Computed values

crystal; symmetry; theory; mean imaginary dielectric constant ε₂ due to interband transitions at wavelengths of 800 to 2500 nm
tetragonal IrFe6Ge; P4/mmm, no. 123; r²SCAN; 47
Y4MgPdZn2; R-3m; r²SCAN; 33
orthorhombic RhNi2La2; Immm, no. 71; r²SCAN; 32
rhombohedral Rh4LaSe8; R-3m, no. 166; r²SCAN; 4.5
SrLa3Se4; Cmmm; r2SCAN+rVV10; 4.8
tetragonal Pt3Si; I4/mcm, no. 140; r²SCAN; 38
tetragonal Pt2NiSc; P4/mmm, no. 123; r²SCAN; 23
La4IrPtI2; P2/m; r2SCAN+rVV10; 16
orthorhombic In2Zr; Pnma, no. 62; r²SCAN; 26
tetragonal CuTbAs2; P4/nmm, no. 129; r²SCAN; 15
EuZrS3; Pnma; r²SCAN; 4.0
monoclinic BiY4Te2Se; P2/m, no. 10; r2SCAN+rVV10; 15